AM05 predicts that ordered CdSe0.75S0.25 [P-43m] (remark: doubtful: it includes the strain energy of another functional's geometry) has a ΔE_mix vs. F-43m CdS and F-43m CdSe of 4.456 meV atom⁻¹.